DFT results

## TaS2, sheet, -1.5% biaxial strain in its plane
DFT-PBE results
mean density of states in a window of roughly ±0.2 eV centred on E_F: 0.720 states/eV per atom
strain energy: 7.253 meV per atom
average in-plane stress σ_2D (+ tensile, − compressive): -2.566 N/m

## NbRh3 [Pm-3m], at 7.5 GPa
DFT-PBEsol results
mean density of states in a window of roughly ±0.2 eV centred on E_F: 0.526 states/eV per atom
Fermi-surface average of v_F: 5.508 10⁵ m/s
arithmetic mean of the Voigt and Reuss shear moduli: 180.5 GPa
Young's modulus (Voigt–Reuss–Hill average): 455.3 GPa
second-order elastic constant C11: 494.3 GPa
second-order elastic constant C12: 229.5 GPa